* Si(111), with one H on each top Si atom, etch step (*Si)Si(OH)3 + H2O(g) + H2O(g) → *SiH + H2O(g) + Si(OH)4(g) (H2O breaking the last Si-Si back bond, with a second H2O as the proton's relay; once the site has reacted with 2 H2O), 1.15 nm² cell: HSE06-D3(BJ)//r2SCAN+rVV10 with a CCSD(T) cluster correction (remark: not checked against measurements; may include the relief of strain in an etched pit) reaction energy (from the separated reactants to the separated products) -1.44 eV, reaction energy (from the separated reactants to the adsorbed products, before desorption) -2.19 eV, desorption energy of both gaseous products 0.75 eV
* cyclo[CH(SiCl$_{2}$)CHCHCHCH](a) → cyclo[CH(SiCl)CHCHCHCH](a) + Cl(a) step on a CoSi$_{2}$(111) slab with Si termination: optB88-vdW//rev-vdW-DF2 (remark: the same calculation in rev-vdW-DF2 missed its lab check) activation barrier from the adsorbed reactant 0.32 eV